## one H₂O impurity, intact or dissociated to a hydroxyl pair, in a-In-Ga-O (In:Ga = 1:5), at a site beside a void where it rests at charge 0 as two hydroxyls, with O bonded to Ga at 1.94 Å, In at 2.18 Å, In at 2.62 Å, and O bonded to Ga at 2.06 Å, In at 2.15 Å
HSE06 (relaxed in HSE06) results
remark: a learned potential made the glass; not checked against measurements, and a related check on crystals missed; one site in one model; includes a lasting rearrangement of the glass
reaction energy for dissociation of the molecule into two hydroxyls: -0.30 eV

## absorbed moisture (a single H2O, molecular or as two -OH groups) in low-density amorphous InGaZnO4 at 5.53 g/cc, at a site beside a void where it rests at charge 0 as two hydroxyls, with O bonded to Zn at 1.96 Å, Zn at 2.00 Å, Zn at 2.02 Å, and O bonded to Zn at 2.00 Å, In at 2.11 Å
HSE06 (relaxed in HSE06) results
remark: a learned potential made the glass; not checked against measurements, and a related check on crystals missed; one site in one model; includes a lasting rearrangement of the glass
reaction energy for dissociation of the molecule into two hydroxyls: -1.18 eV